Computed values

Task: estimate the r²SCAN result for Si substituting for Al at the coincidence interface of NiAl(110) with Si-terminated 3C-SiC(111) (Γ = 1/1.16 atoms/nm², 10:14 interface supercell, twisted by 10.9°, SiC lattice strained 1.4% and -0.6%) (remark: not checked against measurements; an idealized interface, with no sites tried inside the SiC).
Answer: E_seg,FS (substitutional site in bulk NiAl, solute on the NiAl fracture surface, negative if favourable) -0.30 eV

Task: estimate the r²SCAN result for S replacing Ni at the coincidence interface between NiAl(110) and Ru(0001) (solute coverage 1 atom per 0.93 nm², 8:15 coincidence cell, 30° rotation, Ru strained -0.2% and -2.2%) (remark: not checked against measurements; an idealized interface, with no sites tried inside the Ru; the conductor would break within itself first).
Answer: E_seg,FS (substitutional site in bulk NiAl, solute on the NiAl fracture surface, negative if favourable) -3.53 eV